Calculated properties

| Crystal | Space group | System | Functional | Remark | Result |
|---|---|---|---|---|---|
| reaction Al(CH$_3$)$_3$* → Al(CH$_3$)$_2$* + CH$_3$* on Al-terminated Al$_3$Ta(110) whose surface already holds 8.6 CH$_3$O per nm² | - | 1.4 nm² of surface per periodic cell | harmonic transition-state theory on rev-vdW-DF2 | this method missed its lab check on clean surfaces' barriers; the layer has a lower arrangement that the search missed; the saddle has no imaginary mode on a rigid slab; the surface itself rearranges; the layer rearranges into a higher form than its reference, and a lower one may exist; getting through the layer probably has a higher barrier | log10 of the reactive uptake coefficient at 300 °C, excluding site blocking by the layer -23.8 |
| Al$_3$Ni$_2$ | P-3m1 | free-standing (10-10) slab, 0.76 nm thick,, 7 atomic layers, symmetric Al termination | RPBE on rescaled r2SCAN geometries | - | N(E$_F$) 0.287 states/(eV atom) |
| MgZnO$_2$(Pmc21):Zr_Mg 6.25%, 1.3×10²¹ cm⁻³ | - | ordered-alloy model without spin-orbit coupling, periodic arrangement of neutral dopant atoms, undoped bulk r2SCAN cell dimensions | TASK on r2SCAN geometries | not checked against measurements | height of the Fermi level above the conduction band bottom in the undoped crystal with the same free-electron density and a uniform neutralising background 1.512 eV |
| pristine GaN(10-10) | - | surface Ga atom (bonded to 3 N, and to O of the adsorbate; level with the adsorbate-free surface's top heavy atom) beside intact adsorbed CoCp(CO)2, coverage = 1.01/nm2 | r2SCAN ΔSCF on r2SCAN+rVV10 geometries | its lab check passed, but had no case like this; its calibration, in a metal, may not carry over | E$_B$(Ga 2p3/2) (adsorbate-free surface E$_{vac}$ = 0, calibrated to one experimental line) 1122.06 eV |
| Bi interstitial in a-TaC | - | largest-void insertion with ionic relaxation, mean of the per-site values | r²SCAN | not checked against measurements; a learned potential made the glass; the glass settled further at some sites | heat of solution relative to bulk Bi 2.64 eV |
| polar α-In$_2$Se$_3$-type monolayer Al$_2$Se$_3$ covered with a monolayer of HfSe$_2$ | - | 1x1 on 1x1, misfit strain in the polar layer, its P away from HfSe$_2$, 6-coordinate side at the interface | optB86b-vdW | not checked against measurements | ΔE$_v$ (HfSe$_2$ edge minus polar-layer edge) 0.949 eV; vacuum-aligned VBM of HfSe$_2$ (vacuum taken below the polar layer) -3.818 eV; CB offset of HfSe$_2$ measured from the polar layer's CB edge -0.268 eV; conduction band minimum of HfSe$_2$ relative to the vacuum level below the polar layer -3.359 eV |
| bare amorphous Al2O3 | - | Cl atom (bonded to Ti; Cl-Ti 2.24 Å) of intact adsorbed TiCl4, coverage 0.90 per nm² | r2SCAN+rVV10 | one small patch, and a learned potential made the glass; at best metastable, as a reacted form is lower | height above the topmost non-hydrogen atom of the adsorbate-free surface 1.6 Å |
| (Mg, V)-codoped AlN in the rocksalt structure (8.33% and 4.17% of cation sites, respectively) | - | zero pressure, one Al$_{42}$Mg$_4$V$_2$N$_{48}$ SQS | HSE06 on r2SCAN+rVV10 geometries | the same calculation in r2SCAN+rVV10 missed its lab check | E − E$_{wz}$ 264.3 meV per formula unit |